compound, symmetry, case, theory, remark, result
pair of neutral Pd and Xe atoms in vacuum, -, "lowest-lying state found, central collision (b = 0), energy in the centre-of-mass frame", scalar-relativistic PBE0, not checked against measurements, internuclear separation at closest approach for E = 1 eV 2.103 angstrom; internuclear separation at closest approach for E = 3 eV 1.956 angstrom; internuclear separation at closest approach for E = 10 eV 1.736 angstrom; internuclear separation at closest approach for E = 30 eV 1.499 angstrom; internuclear separation at closest approach for E = 100 eV 1.227 angstrom; internuclear separation at closest approach for E = 300 eV 0.986 angstrom
vapor-phase oxidative addition (OA) step RhCl(CO) + HCl → RhHCl2(CO), -, -, transition-state theory with Eckart tunneling on ωB97M-V//ωB97X-D3(BJ), "this method missed its lab check on rates; needs a change of spin, so may be far slower; may be far slower at low pressure; a path in another spin may be far faster", common logarithm of the high-pressure-limit reaction probability per collision at 100 °C on the triplet potential energy surface -9.9; common logarithm of the high-pressure-limit reaction probability per collision at 200 °C on the triplet potential energy surface -8.3; common logarithm of the high-pressure-limit reaction probability per collision at 300 °C on the triplet potential energy surface -7.2; common logarithm of the high-pressure-limit reaction probability per collision at 400 °C on the triplet potential energy surface -6.4
V_O near the orthorhombic Hf0.5Zr0.5O2(100)/amorphous SiO2 interface, -, "5.0 Å into the amorphous SiO2 from interface 1, total charge 0, reaction: Si-Si + H2O → Si-OH + H-Si", HISS, one path at one site in one model; may include a change elsewhere in the stack; the products have a lower arrangement; not checked against measurements, reverse energy barrier 2.67 eV
anatase TiO2 with 1 Al for Ti and 1 Ta for Ti in 16 formula units, -, "lowest arrangement found, stress-free, space group Pmm2, the ideal anatase cell's axes a ≤ b, single domain at 0 K and fixed strain", r2SCAN+rVV10 with PBEsol's Born charges and ε∞, this method missed its lab check, "b-axis relative permittivity between −1 and +1 MV/cm 49.8; induced polarization ΔP along b at E = 1 MV/cm 4.32 μC/cm²; Wst (1 MV/cm, E ∥ b) 2.15 J/cm³"
single Pt adatom on Pt(111) at an O coverage of 0.25 ML, -, -, r2SCAN+rVV10, "the adatom is metastable, as it's lower once it enters or rearranges the surface; the program warned about an electronic state; the added element's arrangement is assumed", "d(ad–O), shortest, most stable site 1.89 angstrom; vertical adatom height in the most favourable adsorption site, referenced to the clean surface's outermost atom 0.73 angstrom; Bader charge at the lowest-energy site 0.38 e; absolute Hirshfeld spin moment of the adatom at its most stable site 0.00 Bohr magnetons"
amorphous InGaZnO4 with a low mass density of 5.53 g cm⁻³, -, "O atom (bonded to 1 Ga and 2 Zn at 1.82 to 1.93 Å), quenched sample no. 6, free of defects", r2SCAN with semicore states, such values missed their lab check; a learned potential made the glass, ¹⁷O NMR quadrupolar coupling parameter C_Q 4.63 MHz
flake-C13 adsorbed on Ru(0001), -, "flake-C13: three fused rings of six bare carbon atoms, around one that they share", optB88-vdW//rev-vdW-DF2, the same calculation in rev-vdW-DF2 missed its lab check, energy of formation from CH4(g) and H2(g) 20.16 eV
iodine transfer from adsorbed SiI4 to the Si-terminated TiSi(210) surface (b < c < a setting) to form adsorbed SiI3, -, -, rev-vdW-DF2, this method missed its lab check; it probably has a faster way to split, TS energy vs. gas-phase reactant -2.85 eV
"AlN (wurtzite), O content 6.25% of anion sites, compensating cation vacancies 2.08% of cation sites", -, "supercell of Al47N45O3, σij = 0 for all components", DFT-LDA, the same calculation in r2SCAN+rVV10 missed its lab check, kt² 7.9 %
alpha-Al2O3, R-3c, "Sb on Al's site, neutral, 1e20 defects/cm³, averaged over directions", r2SCAN + T-matrix and Boltzmann transport, this method missed its lab check; may not be converged in the phonon mesh, "κL (300 K, defect mass perturbation only) 30.1 W/m·K; κ_lat at 300 K with the defect modeled as a pure force-constant perturbation 32.3 W/m·K"
"aqueous conversion of [Ni(C2H6O7P2)(H2O)4] (octahedral, triplet, ligand bound by 2 phosphoryl O, protonated at alcohol O and phosphoryl O ×2) to [Ni(C2H6O7P2)(H2O)3] (octahedral, triplet, ligand bound by 1 alcohol OH and 2 phosphoryl O, protonated at coordinated alcohol O and phosphoryl O ×2)", -, "balanced by liquid water; ligand, in any protonation state: 1-hydroxyethane-1,1-diphosphonate", r2SCAN-D4/SMD//B3LYP-D4 with no outer waters, not checked against measurements, standard Gibbs free energy change at 25 °C 14.6 kJ mol⁻¹
electron-impact ion-pair formation from gas-phase NF2Br giving NF2⁺ and Br⁻, -, -, ωB97M-V//ωB97X-D3(BJ), not checked against measurements, thermochemical threshold at 0 K 9.23 eV
vacuum-separated ZrO2 (010) slab containing 6 cation planes and constructed from the non-centrosymmetric orthorhombic structure (space group Pca2_1), -, "polar axis [001], replacements of 3 O by 2 N, 1 per side per 27 Å² cell", one-shot HSE06 on r2SCAN+rVV10 orbitals and geometries, not checked against measurements, "surface energy σ (mean of both faces, relative to the crystal and free NH3 and H2O at 0 K) 4.4 J/m^2; E_rel w.r.t. bulk monoclinic P21/c, NH3(g) and H2O(g) at 0 K 1296.1 meV per cation; energy of the parent bulk crystal relative to the bulk monoclinic (P21/c) phase 62.4 meV per cation; substitution energy relative to the bare film per 3 O replaced with 2 N, with NH3 as reactant and H2O as product (negative if favourable) 4.477 eV; ionisation potential shift relative to the clean slab (measured from the bulk valence band maximum, averaged over the two faces) -1.63 eV"
a-MoO3 surface (4.1 OH nm⁻²) representing the native oxide of molybdenum, -, "reaction [C4H9O3P]H* + HfCl4 → [C4H9O3P]HfCl3* + HCl at a full inhibitor layer of butylphosphonic acid (bound by BuPO3H2 + OH* → PC4H10O3* + H2O; 3.4 per nm²), surface cell area 1.46 nm²", optB88-vdW//r2SCAN+rVV10, "not checked against measurements; from a constrained structure, not a true saddle; one patch of a glass that a learned potential made", apparent barrier (transition state vs. separated reactants) -1.10 eV
Zr(cyclo[CCHCHCHCH])(CH3)2Cp adsorbed on Si-terminated ZrSi2(021) (axes c < a < b), -, -, optB88-vdW//rev-vdW-DF2, the same calculation in rev-vdW-DF2 missed its lab check, formation energy referenced to solid Zr and gas-phase CH4 and H2 9.29 eV
β-Si3N4(0001) with 6.0 OH and 6.0 NH per nm², -, "reaction N-H* + butanal → N-(butanal·H)*, 1.50 nm² cell, gas at 10 Pa", transition-state theory on HSE06-D3(BJ)//r2SCAN+rVV10, r2SCAN+rVV10 missed its lab check on sticking probabilities; a lower path may exist; the slab has a lower form; with estimated vibrations, base-10 logarithm of the unimolecular rate constant from the adsorbed state in s⁻¹ at 250 °C -12.3